| Formula | Space group | Functional | Lowest optical phonon at the zone centre (negative if imaginary) [cm⁻¹] |
|---|---|---|---|
| ZrTiNSe | P-6m2 | MACE-MPA-0 (machine-learned potential) | 82.85 |
| CaLiZrIn | F-43m | BEEF-vdW | 95.90 |
| Sc6O | No. 162 | PBEsol | 152.9 |
| Al2GaLa2Ge | No. 187 | r2SCAN | 37.92 |